First-principles data

crystal, symmetry, system, theory, result
TaPtSi, F-43m, at 16 GPa, DFT (PBE), average volume per atom 17 Å3/atom
ZrTe2, Pa-3, -, rVV10, total energy relative to the octahedrally coordinated 1T polytype 261.2 meV atom⁻¹